Simulation summary

* decomposition of surface-bound RuCl4 to surface-bound RuCl3 and Cl on Ru(0001) already carrying 5.9 Cl adatoms per nm², supercell area of 1.02 nm²: rev-vdW-DF2 (remark: this method missed its lab check on clean surfaces' barriers; the barrier may be too high, as the path starts above the reactants' lowest state; only an estimate, as no saddle converged) transition-state destabilization relative to the clean surface, both energies referenced to the gas (positive = less stable) 3.49 eV
* reaction MoCp(CO)2(NO)* → Mo(CO)2(NO)* + (Cp)* on Mo(321) precovered with 6.6 CO per nm², surface cell area 1.67 nm²: RPBE//rev-vdW-DF2 (remark: the layer rearranges into a higher form than its reference, and a lower one may exist; only an estimate, as no saddle converged; the clean surface's value is doubtful) transition-state destabilization relative to the clean surface, both energies referenced to the gas (positive = less stable) 3.97 eV
* reaction (CH3)2NNH2* → N(CH3)2* + NH2* on Ir(111) precovered with 2.5 Me-amd per nm², 1.61 nm² cell, Me-amd: N,N'-dimethylacetamidinate: r2SCAN+rVV10//rev-vdW-DF2 (remark: the same calculation in rev-vdW-DF2 missed its lab check on clean surfaces' barriers; the clean surface's cell may differ in width) transition-state destabilization relative to the clean surface, both energies referenced to the gas (positive = less stable) 0.81 eV